Calculations on a C atom (in C7H17HfN2O2; bonded to H and 2 O) of the adsorbed product of the step O-Hf(NEtMe)3* + HCOOH → O-Hf(NEtMe)2(O2CH)* + HNEtMe (earlier: Hf(NEtMe)4 binds at O-H and loses NEtMe as HNEtMe) on (101)-oriented α-cristobalite SiO2 with a single-silanol surface concentration of 4.9 × 10¹⁴ cm⁻² (surface coverage 0.61 nm⁻²) with PBEsol ΔSCF on r²SCAN+rVV10 geometries (remark: not checked against measurements; the product may have lower forms; less sure, as electrons probably drifted into a level that the hole pulls down) yield a core-level C 1s binding-energy shift (relative to C bonded to H and 2 O in gaseous HCOOH) of -1.48 eV.
Calculations on a C atom (in C6H16NSi; bonded to 3 H and C; one of 4 alike) of reacted SiH3(NiPr2) (split into C6H16NSi (on Ga and O) and H (on Zn)) on bare a-InGaZnO4 surface (surface coverage 0.86 nm⁻²) with PBEsol ΔSCF on r²SCAN+rVV10 geometries (remark: not checked against measurements; one small patch, and a learned potential made the glass; other products may be lower) yield a core-level C 1s binding-energy shift (relative to C bonded to 3 H and C in gaseous SiH3(NiPr2)) of 0.37 eV.
With r²SCAN ΔSCF on r²SCAN+rVV10 geometries, we obtain for a C atom (in C2H5O; bonded to 2 H, O and C) of reacted Si(OEt)4 (split into C6H15O3Si (on Hf and O) and C2H5O (on Hf)) on bare m-HfO2(001) surface (surface coverage 0.95 nm⁻²) (remark: not checked against measurements; the surface is metastable, as it has a lower form; other products may be lower) a core-level C 1s binding-energy shift (relative to C bonded to 2 H, O and C in gaseous Si(OEt)4) of -0.20 eV, an initial-state part of the C 1s shift (relative to C bonded to 2 H, O and C in gaseous Si(OEt)4) of 1.09 eV and a final-state (screening) part of the C 1s shift (relative to C bonded to 2 H, O and C in gaseous Si(OEt)4) of -1.29 eV.
Calculations on a C atom (in C5H5Mn; bonded to H, 2 C and Mn; one of 5 alike) of the adsorbed product of the step Si-H* + MnCp2 → Si-Mn(C5H5)* + CpH on hydrogen-passivated Si(100)-2×1 surface with a single H on every dimer atom (surface coverage 0.85 nm⁻²) with HSE06 ΔSCF on r²SCAN+rVV10 geometries (remark: not checked against measurements; the product may have lower forms) yield a core-level C 1s binding-energy shift (relative to C bonded to 4 H in gaseous CH4) of -1.10 eV.
With r²SCAN ΔSCF on r²SCAN+rVV10 geometries, we obtain for a C atom (bonded to 3 C and Ru; one of 2 alike) of intact adsorbed Ru(EtCp)2 on clean AlN(10-10) surface (surface coverage 0.59 nm⁻²) (remark: not checked against measurements; partly dissociated, with a bond stretched by over 18%) a core-level C 1s binding-energy shift (relative to C bonded to 3 C and Ru in gaseous Ru(EtCp)2) of -0.41 eV, an initial-state part of the C 1s shift (relative to C bonded to 3 C and Ru in gaseous Ru(EtCp)2) of 0.62 eV and a final-state (screening) part of the C 1s shift (relative to C bonded to 3 C and Ru in gaseous Ru(EtCp)2) of -1.03 eV.
Calculations on a C atom (in C6H14O3V; bonded to H, O and 2 C; one of 2 alike) of the adsorbed product of the step N-H* + VO(OiPr)3 → N-VO(OiPr)2* + iPrOH on Si3N4(0001) (β phase, NH2: 6.0 nm⁻², NH: 6.0 nm⁻²) (surface coverage 0.67 nm⁻²) with HSE06 ΔSCF on r²SCAN+rVV10 geometries (remark: not checked against measurements; the product may have lower forms) yield a core-level C 1s binding-energy shift (relative to C bonded to H, O and 2 C in gaseous VO(OiPr)3) of -1.24 eV.
With r²SCAN ΔSCF on r²SCAN+rVV10 geometries, we obtain for a C atom (in C6H19N3OTa; bonded to 3 H and N; one of 6 alike) of the adsorbed product of the step O-Ta(NMe2)4* + H2O → O-Ta(NMe2)3(OH)* + HNMe2 (earlier: Ta(NMe2)5 binds at O-H and loses NMe2 as HNMe2) on hydroxylated hexagonal La2O3(0001), with 10.0 OH per nm² (coverage 0.83 per nm²) (remark: not checked against measurements; one of several forms of this termination; the surface is metastable, as it has a lower form; the product may have lower forms; a little less sure, as it converged slowly) a core-level C 1s binding-energy shift (relative to C bonded to 3 H and N in gaseous Ta(NMe2)5) of -1.47 eV and a final-state (screening) part of the C 1s shift (relative to C bonded to 3 H and N in gaseous Ta(NMe2)5) of -0.75 eV.
Calculations on a C atom (bonded to H, N and C, and to Ru of the surface; one of 2 alike) of intact adsorbed imidazole on clean Ru(0001) surface (surface coverage 0.99 nm⁻²) with PBEsol ΔSCF on r²SCAN+rVV10 geometries (remark: not checked against measurements) yield a core-level C 1s binding-energy shift (relative to C bonded to H, C and N in gaseous imidazole, a mean over 2 such atoms, after adding the adsorbate-free surface's work function) of -0.95 eV.
With HSE06 ΔSCF on r²SCAN geometries, we obtain for the complex formed by a germanium substitutional on silicon and a vanadium substitutional on silicon in 4H-SiC (4H polytype, charge +1, on the Si site with 4 C at 1.89 to 1.90 Å and the Si site with 4 C at 1.88 to 1.89 Å, atom: C with 2 Si at 1.89 Å, 1 V at 1.92 Å and 1 Ge at 1.99 Å, 1.9 Å from the defect) (remark: such values missed their lab check) a core-level C 1s binding-energy shift (relative to the same site in the perfect crystal) of 0.58 eV and a core-level C 1s binding-energy shift (relative to the mean over C's sites in the perfect crystal) of 0.61 eV.
With RPBE ΔSCF on r²SCAN+rVV10 geometries, we obtain for a C atom (bonded to H and 2 C, and to 2 Ta of the surface; one of 5 alike) of intact adsorbed aniline on clean Ta(110) surface (surface coverage 0.81 nm⁻²) (remark: not checked against measurements) a core-level C 1s binding-energy shift (relative to C bonded to H and 2 C in gaseous aniline, a mean over 5 such atoms, after adding the adsorbate-free surface's work function) of -0.01 eV.
Calculations on a C atom (bonded to 3 H and N; the higher in binding energy of 2 such) of intact adsorbed 1,3-dimethylimidazol-2-ylidene on hydroxylated monoclinic ZrO2(-111) surface (4.5 bridging OH/nm²) (surface coverage 0.75 nm⁻²) with HSE06 ΔSCF on r²SCAN+rVV10 geometries (remark: not checked against measurements; a bond of the surface opens) yield a core-level C 1s binding-energy shift (relative to C bonded to 3 H and N in gaseous IMe) of -0.30 eV.
Calculations on a C atom (in a molecule with no bond to the surface; bonded to 3 H and N; one of 6 alike) of intact adsorbed SiH(NMe2)3 on hydroxylated α-Al2O3 (0001) facet with bridge-bonded OH at a surface concentration of 15.3/nm² (surface coverage 0.73 nm⁻²) with r²SCAN ΔSCF on r²SCAN+rVV10 geometries (remark: not checked against measurements) yield a core-level C 1s binding-energy shift (relative to C bonded to 3 H and N in gaseous SiH(NMe2)3) of -1.39 eV, an initial-state part of the C 1s shift (relative to C bonded to 3 H and N in gaseous SiH(NMe2)3) of -0.47 eV and a final-state (screening) part of the C 1s shift (relative to C bonded to 3 H and N in gaseous SiH(NMe2)3) of -0.92 eV.
With PBEsol ΔSCF on r²SCAN+rVV10 geometries, we obtain for a C atom (bonded to 3 H, and to 3 Mo of the surface) of intact adsorbed CH3 on clean Mo(110) surface (surface coverage 0.89 nm⁻²) (remark: not checked against measurements) a core-level C 1s binding-energy shift (relative to C bonded to 4 H in gaseous CH4, after adding the adsorbate-free surface's work function) of -1.80 eV.
Calculations on a C atom (in CO; bonded to O, and to 3 Ti of the surface) of reacted Mo(CO)6 (split into C4MoO4 (on Ti), C (on Ti), O (on Ti) and CO (on Ti)) on clean Ti(0001) surface (surface coverage 0.84 nm⁻²) with RPBE ΔSCF on r²SCAN+rVV10 geometries (remark: not checked against measurements; other products may be lower) yield a core-level C 1s binding-energy shift (relative to C bonded to O and Mo in gaseous hexacarbonylmolybdenum, after adding the adsorbate-free surface's work function) of -5.04 eV.
Calculations on the complex formed by a carbon substitutional on sulfur and a chlorine substitutional on sulfur in molybdenite (MoS2) in P63/mmc (2H polytype, at the measured lattice, charge -1, atom: C with 3 Mo at 1.99 to 2.00 Å, part of the defect) with r²SCAN ΔSCF (remark: such values missed their lab check) yield a core-level C 1s binding-energy shift (relative to C on S's site at charge -2) of 0.59 eV, an initial-state part of the C 1s shift (relative to C on S's site at charge -2) of 0.51 eV and a final-state (screening) part of the C 1s shift (relative to C on S's site at charge -2) of 0.08 eV.
With CCSD(T) with a fixed core hole on r²SCAN+rVV10 geometries, we obtain for a C atom (bonded to 3 C and S) of gaseous tert-butanethiol (tBuSH) (isolated-molecule calculation) a core-level C 1s binding-energy shift (relative to C bonded to 4 H in gaseous CH4) of 0.50 eV.